Calculated properties

## an adlayer of CO on Mo(110), 1.12 nm² cell
rev-vdW-DF2 results
remark: a forced packing, past saturation; lies above a mixture of thinner and denser layers in rev-vdW-DF2
mean adsorption energy per adsorbate (negative if bound) (15.2 per nm²): -1.40 eV

## NH3 adlayer on the Ru/Si-terminated RuSi(110) surface (CsCl structure), 0.97 nm² cell
RPBE//rev-vdW-DF2 results
remark: not checked against measurements; at best metastable in rev-vdW-DF2
mean adsorption energy per adsorbate (negative if bound) (7.2 per nm²): 0.06 eV

## NH3* on Ru(10-15), 1.35 nm² cell
RPBE//rev-vdW-DF2 results
remark: the program warned about an electronic state
mean adsorption energy per adsorbate (negative if bound) (7.4 per nm²): -0.24 eV

## adsorption layer of NO on the (021) facet of TiSi2 (C49 phase, silicon termination, cell edges a < c < b), 1.36 nm² cell
optB88-vdW//rev-vdW-DF2 results
remark: not checked against measurements; at best metastable in rev-vdW-DF2
mean adsorption energy per adsorbate (negative if bound) (3.7 per nm²): -2.73 eV

## cod adlayer on Rh(211), 1.07 nm² cell, cod: 1,5-cyclooctadiene
r²SCAN+rVV10//rev-vdW-DF2 results
remark: not checked against measurements; the slab's lower magnetic state isn't used
mean adsorption energy per adsorbate (negative if bound) (0.9 per nm²): -3.17 eV
mean adsorption energy per adsorbate (negative if bound) (1.9 per nm²): -2.96 eV
mean adsorption energy per adsorbate (negative if bound) (2.8 per nm²): -2.44 eV

## an adlayer of CO on Al/Co-terminated CoAl(110), 0.91 nm² cell
rev-vdW-DF2 results
remark: not checked against measurements; the program warned about an electronic state
mean adsorption energy per adsorbate (negative if bound) (4.4 per nm²): -2.30 eV

## C2H4* on Ir(211), 1.09 nm² cell
r²SCAN+rVV10//rev-vdW-DF2 results
remark: a forced packing, past saturation
mean adsorption energy per adsorbate (negative if bound) (7.3 per nm²): -1.25 eV
mean adsorption energy per adsorbate (negative if bound) (8.2 per nm²): -0.78 eV

## adsorbed PF3 on the Si-terminated (112) surface of tetragonal MoSi2, 1.24 nm² cell
optB88-vdW//rev-vdW-DF2 results
remark: not checked against measurements; the surface itself rearranges
mean adsorption energy per adsorbate (negative if bound) (4.8 per nm²): -0.41 eV

## CoSi2(110) slab with Co/Si termination and a PF3 adsorbate layer, 1.21 nm² cell
optB88-vdW//rev-vdW-DF2 results
remark: not checked against measurements; at best metastable in rev-vdW-DF2; a forced packing, past saturation
mean adsorption energy per adsorbate (negative if bound) (6.6 per nm²): -0.69 eV

## RhAl(110) slab with Al/Rh termination and a NO adsorbate layer, 1.01 nm² cell
RPBE//rev-vdW-DF2 results
remark: not checked against measurements
mean adsorption energy per adsorbate (negative if bound) (1.0 per nm²): -1.00 eV
mean adsorption energy per adsorbate (negative if bound) (4.0 per nm²): -0.91 eV
mean adsorption energy per adsorbate (negative if bound) (5.9 per nm²): -0.97 eV
mean adsorption energy per adsorbate (negative if bound) (7.9 per nm²): -0.87 eV
mean adsorption energy per adsorbate (negative if bound) (11.9 per nm²): -0.76 eV
mean adsorption energy per adsorbate (negative if bound) (13.8 per nm²): -0.52 eV

## layer of adsorbed CH3 on aluminum-terminated Al3Ta (110), 1.4 nm² cell
r²SCAN+rVV10//rev-vdW-DF2 results
remark: not checked against measurements; the surface itself rearranges; at best metastable in rev-vdW-DF2
mean adsorption energy per adsorbate (negative if bound) (10.0 per nm²): -1.52 eV